First-principles data

| compound | case | theory | remark | oxygen K-edge photoabsorption cross section at peak 1 of 3 [Mb] | O K-edge XAS peak cross-section (peak 2 of 3) [Mb] | O K-edge XANES peak cross-section (peak 3 of 3) [Mb] |
|---|---|---|---|---|---|---|
| InGaZnO4 (amorphous) | O atom (neighbours Ga at 1.98 Å (which has 5 O), In at 2.08 Å (4 O), In at 2.16 Å (6 O), In at 2.32 Å (7 O); 4.0 Å from the defect) at an O vacancy (charge +2; the missing O was bonded to 1 In, 2 Ga and 1 Zn; nearest metals Ga at 2.2 Å, Ga at 2.2 Å, In at 2.3 Å, Zn at 2.7 Å and In at 3.3 Å), spectrum broadened by 1 eV, photon energies calibrated using the experimental ZnO peak | r2SCAN with half a core hole | not checked against measurements; a learned potential made the glass | 1.06 | 0.80 | 0.72 |